Simulation summary

crystal; symmetry; case; functional; remark; result
Hf5Ti3W6; No. 6; -; PBEsol; -; density of states within about 0.4 eV of the Fermi level 1.295 states/eV per atom
Ni3PO7; No. 160; -; vdW-DF2; "not the ground state; doubtful"; density of states within about 0.4 eV of the Fermi level 0.627 states/eV per atom
Ru2CuAl6; No. 15; -; r²SCAN+SOC; -; "density of states within about 0.4 eV of the Fermi level 0.454 states/eV per atom; energy relative to the Immm order -0.075 meV/atom"
CdSn2S3; I4/mmm; I4/mmm order; LDA; -; density of states within about 0.4 eV of the Fermi level 0.088 states/eV per atom
C4N5S3; No. 2; under 1.5 GPa pressure; LDA; -; density of states within about 0.4 eV of the Fermi level 0.169 states/eV per atom
Zr3SnSe6Te2; No. 1; -; r²SCAN+D3(BJ); -; density of states within about 0.4 eV of the Fermi level 0.197 states/eV per atom
Nb3AlN2; No. 194; (0001) plane strained biaxially by -2%; r²SCAN+SOC; -; "density of states within about 0.4 eV of the Fermi level 0.599 states/eV per atom; energy relative to the unstrained cell 4.342 meV/atom; mean in-plane stress, positive in tension 2.168 GPa"
Fe2Pt2Ni7; No. 12; -; PBEsol; -; "density of states within about 0.4 eV of the Fermi level 1.221 states/eV per atom; spin polarisation near the Fermi level -44.25 %; largest spin moment on one atom 2.694 μB"
NbMoTe4; No. 164; -; AM05; -; density of states within about 0.4 eV of the Fermi level 0.475 states/eV per atom
Cu2As2O7; No. 12; -; PBEsol; -; "density of states within about 0.4 eV of the Fermi level 0.239 states/eV per atom; spin polarisation near the Fermi level 1.37 %; largest spin moment on one atom 0.555 μB"
C20H16Br4FeS8Se8; No. 2; (010) plane strained biaxially by -0.8%; rVV10; -; "density of states within about 0.4 eV of the Fermi level 0.124 states/eV per atom; spin polarisation near the Fermi level -42.01 %; largest spin moment on one atom 3.593 μB; energy relative to the unstrained cell 0.193 meV/atom; mean in-plane stress, positive in tension -0.198 GPa"
CeAu4ZnGa; I-4m2; -; r2SCAN; -; "density of states within about 0.4 eV of the Fermi level 0.757 states/eV per atom; spin polarisation near the Fermi level 52.63 %; largest spin moment on one atom 0.879 μB"
W2V2STe7; P3m1; -; r²SCAN+rVV10; -; "density of states within about 0.4 eV of the Fermi level 0.209 states/eV per atom; spin polarisation near the Fermi level -1.58 %; largest spin moment on one atom 1.177 μB"
FeCoSi; Pnma; at 2.5 GPa; r2SCAN; -; "density of states within about 0.4 eV of the Fermi level 0.633 states/eV per atom; spin polarisation near the Fermi level -44.24 %; largest spin moment on one atom 2.579 μB"
PtTe2O6F2; No. 147; -; r²SCAN+rVV10; -; density of states within about 0.4 eV of the Fermi level 0.414 states/eV per atom
V10Ru; No. 12; -; r²SCAN+D3(BJ)-ATM+SOC; -; density of states within about 0.4 eV of the Fermi level 1.242 states/eV per atom